| Compound | Space group | Theory | Result |
|---|---|---|---|
| intermetallic VCuZn3 | C2/m | DFT-r2SCAN | density of states at the Fermi level 0.38 per eV per atom |
| Sc3PS2 | P-3m1 | DFT-r2SCAN | bulk modulus 103 GPa |
| intermetallic Hf2ZrTaCo8 | R3m | DFT-r2SCAN | density of states at the Fermi level 0.64 per eV per atom |
| thallium bromide TlBr2 | I4_1/a | r2SCAN+rVV10 | calculated direct band gap 1.90 eV; calculated energy gap including spin-orbit interaction 1.76 eV |
| intermetallic Ba2PdAu2 | C2/m | DFT-r2SCAN | average Bader charge of Ba 1.29 e; average Bader charge of Pd -0.71 e; average Bader charge of Au -0.94 e |
| Rb3Ag2CdCl9 | P-3m1 | r2SCAN+rVV10 | density of states at the Fermi level 0.22 per eV per atom |
| laitakarite (Bi4Se3) | - | r2SCAN+rVV10 | CIELAB lightness L* 78; a* -1; colour coordinate b* -6; colour coordinate C* (CIELAB) 6 |
| lithium thallium platinum fluoride LiTlPtF6 | P-31c | DFT-r2SCAN | valence-band separation E_v1 − E_v2 0.09 eV |
| scandium vanadium tin carbide Sc4V2Sn3C3 | C2/c | DFT-r2SCAN | density of states at the Fermi level with spin-orbit coupling 0.41 per eV per atom |
| zirconium cobalt silicide Zr6CoSi2 | P-62m | DFT-r2SCAN | R(450 nm) 51 %; R(550 nm) 54 %; R(633 nm) 53 %; R(650 nm) 55 % |
| cesium titanium telluride Cs3TiTe3 | C2/m | r2SCAN+rVV10 shifted to the HSE06 gap | refractive index (589 nm, 35° from c) 2.23; b-axis refractive index at 589 nm 2.32; principal refractive index at 589 nm (52° from a) 2.48 |
| thorium heptaphosphide | P2_12_12_1 | DFT-r2SCAN | bulk modulus 86 GPa |